DFT results

## K<sub>2</sub>HfCl<sub>4</sub>Br<sub>2</sub> in No. 87
r²SCAN results
remark: doubtful
harmonic mean of the directional hole effective masses: 2.175 m₀